Simulation summary

LAK on r2SCAN geometries gives an In atom (bonded to 5 O; 3.10 Å from the defect) at interstitial H (charge +1; as a hydroxyl; nearest metals In at 2.6 Å, In at 2.6 Å, In at 2.7 Å, In at 3.1 Å and In at 3.3 Å) in In₂O₃ (amorphous) (remark: such values missed their lab check, which had only other elements; a learned potential made the glass) a ¹¹⁵In quadrupole coupling C_Q (eQV_zz/h) of 184 MHz. HSE06 on r2SCAN geometries gives an In atom (bonded to 6 O; to 5 O without the defect; 3.35 Å from the defect) at an O vacancy holding one H (charge +1; as H on metal; the missing O was bonded to 3 In; nearest metals In at 1.9 Å, In at 2.2 Å, In at 2.8 Å, In at 3.3 Å and In at 3.6 Å) in amorphous In-Ga-Zn oxide (In:Ga:Zn = 10:1:1) (remark: such values missed their lab check, which had only other elements; a learned potential made the glass) a ¹¹⁵In quadrupole coupling C_Q (eQV_zz/h) of 145 MHz. HSE06 on r2SCAN geometries gives an In atom (bonded to 4 O; to 5 O without the defect; 3.79 Å from the defect) at an O vacancy holding one H (charge +1; as H on metal; the missing O was bonded to 1 In, 1 Ga and 1 Zn; nearest metals Ga at 1.6 Å, Zn at 2.1 Å, In at 2.5 Å, Zn at 3.0 Å and In at 3.6 Å) in amorphous InGaZnO4 of low density (5.24 g/cm³) (remark: such values missed their lab check, which had only other elements; a learned potential made the glass) a ¹¹⁵In quadrupole coupling C_Q (eQV_zz/h) of 230 MHz. LAK on r2SCAN geometries gives an In atom (bonded to 5 O; 3.35 Å from the defect) at an O vacancy holding two H (charge +2; as one H on metal and a hydroxyl; the missing O was bonded to 1 In and 2 Ga; nearest metals In at 2.0 Å, Ga at 2.2 Å, Ga at 2.2 Å, Ga at 3.2 Å and In at 3.3 Å) in amorphous In-Ga mixed oxide with a molar In-to-Ga ratio of 1:1 (remark: such values missed their lab check, which had only other elements; a learned potential made the glass; the structure isn't a minimum in HSE06) a ¹¹⁵In quadrupole coupling C_Q (eQV_zz/h) of -228 MHz. HSE06 on r2SCAN geometries predicts that an In atom (bonded to 6 O; 3.96 Å from the defect) at an O vacancy (charge 0; the missing O was bonded to 2 In and 1 Ga; nearest metals In at 1.7 Å, In at 1.9 Å, Ga at 2.3 Å, In at 3.3 Å and In at 3.7 Å) in amorphous In-Ga-Zn oxide (In:Ga:Zn = 3:1:2) (remark: such values missed their lab check, which had only other elements; a learned potential made the glass; it may ionize in a larger cell) has a ¹¹⁵In quadrupole coupling C_Q (eQV_zz/h) of -209 MHz. r2SCAN meta-GGA gives an In atom (bonded to 6 O; 3.88 Å from the defect) at interstitial H (charge -1; as H on metal; nearest metals In at 2.0 Å, In at 2.0 Å, Zn at 2.8 Å, In at 2.9 Å and In at 3.8 Å) in amorphous In-Zn oxide (In:Zn = 1:1) (remark: such values missed their lab check, which had only other elements; a learned potential made the glass; usually not the lowest form at this charge) a ¹¹⁵In quadrupole coupling C_Q (eQV_zz/h) of -178 MHz and a quadrupolar asymmetry parameter η_Q of 0.77. r2SCAN meta-GGA predicts that an In atom (bonded to 5 O; to 6 O without the defect; 3.59 Å from the defect) at an O vacancy holding one H (charge -1; as H on metal; the missing O was bonded to 4 In; nearest metals Ga at 1.6 Å, In at 2.2 Å, In at 2.3 Å, In at 2.6 Å and In at 3.7 Å) in amorphous In-Ga mixed oxide with a molar In-to-Ga ratio of 3:1 (remark: such values missed their lab check, which had only other elements; a learned potential made the glass; it may ionize in a larger cell; metals trap two of the electrons, and in HSE06 such forms are almost never as stable as charge +1) has a ¹¹⁵In quadrupole coupling C_Q (eQV_zz/h) of 334 MHz and a quadrupolar asymmetry parameter η_Q of 0.88. HSE06 on r2SCAN geometries gives an In atom (bonded to 4 O at 2.04 to 2.12 Å) in amorphous In-Ga-Zn oxide (In:Ga:Zn = 5:1:6) (defect-free, quenched sample 4) (remark: such values missed their lab check, which had only other elements; a learned potential made the glass; the sign means little, as η is near 1) a ¹¹⁵In quadrupole coupling C_Q (eQV_zz/h) of -249 MHz. r2SCAN with semicore states gives an In atom (bonded to 6 O at 2.13 to 2.20 Å) in amorphous InGaZnO_x (In/Ga/Zn molar ratio 3/1/1) (pristine structure from quench run 1) (remark: such values missed their lab check, which had only other elements; a learned potential made the glass; the sign means little, as η is near 1) a ¹¹⁵In quadrupole coupling C_Q (eQV_zz/h) of -143 MHz. r2SCAN with semicore states gives an In atom (bonded to 5 O at 2.06 to 2.18 Å) in amorphous In-Ga-Zn oxide (In:Ga:Zn = 2:2:1) (defect-free, quenched sample 2) (remark: such values missed their lab check, which had only other elements; a learned potential made the glass; the sign means little, as η is near 1) a ¹¹⁵In quadrupole coupling C_Q (eQV_zz/h) of 216 MHz. HSE06 on r2SCAN geometries predicts that an In atom (bonded to 5 O; 2.56 Å from the defect) at interstitial H (charge -1; as a hydroxyl; nearest metals Ga at 2.3 Å, In at 2.4 Å, In at 2.6 Å, Zn at 2.7 Å and In at 2.7 Å) in amorphous InGaZnO_x (In/Ga/Zn molar ratio 4/1/1) (remark: such values missed their lab check, which had only other elements; a learned potential made the glass; metals trap two of the electrons, and in HSE06 such forms are almost never as stable as charge +1) has a ¹¹⁵In quadrupole coupling C_Q (eQV_zz/h) of -330 MHz. LAK on r2SCAN geometries predicts that an In atom (bonded to 6 O; 3.79 Å from the defect) at an O vacancy (charge +2; the missing O was bonded to 3 In and 1 Zn; nearest metals In at 2.3 Å, In at 2.7 Å, Zn at 2.7 Å, In at 2.8 Å and In at 3.4 Å) in amorphous InGaZnO_x (In/Ga/Zn molar ratio 5/1/3) (remark: such values missed their lab check, which had only other elements; a learned potential made the glass; includes a lasting rearrangement of the glass; the sign means little, as η is near 1) has a ¹¹⁵In quadrupole coupling C_Q (eQV_zz/h) of 74 MHz. r2SCAN meta-GGA gives an In atom (bonded to 7 O; 2.96 Å from the defect) at interstitial H (charge -1; as a hydroxyl; nearest metals Zn at 2.3 Å, In at 2.6 Å, In at 2.7 Å, In at 3.0 Å and In at 3.0 Å) in amorphous InGaZnO_x (In/Ga/Zn molar ratio 2/1/1) (remark: such values missed their lab check, which had only other elements; a learned potential made the glass; it may ionize in a larger cell; metals trap two of the electrons, and in HSE06 such forms are almost never as stable as charge +1; the sign means little, as η is near 1) a ¹¹⁵In quadrupole coupling C_Q (eQV_zz/h) of -168 MHz and a quadrupolar asymmetry parameter η_Q of 0.90. HSE06 on r2SCAN geometries predicts that an In atom (bonded to 5 O; 3.88 Å from the defect) at an O vacancy holding one H (charge -1; as H on metal; the missing O was bonded to 1 In, 1 Ga and 1 Zn; nearest metals Ga at 1.4 Å, In at 1.8 Å, Zn at 2.2 Å, In at 3.2 Å and Zn at 3.3 Å) in amorphous In-Ga-Zn oxide (In:Ga:Zn = 4:2:3) (remark: such values missed their lab check, which had only other elements; a learned potential made the glass; it may ionize in a larger cell; metals trap two of the electrons, and in HSE06 such forms are almost never as stable as charge +1; the sign means little, as η is near 1) has a ¹¹⁵In quadrupole coupling C_Q (eQV_zz/h) of 226 MHz.